crystal; space group; theory; remark; mixing enthalpy with respect to Fm-3m Mg2Ge and Fm-3m Mg2Sn [meV per atom]
cubic Sn3Mg8Ge; Pm-3m, No. 221; hybrid DFT (HSE06); doubtful: it includes the strain energy of another functional's geometry; 12.06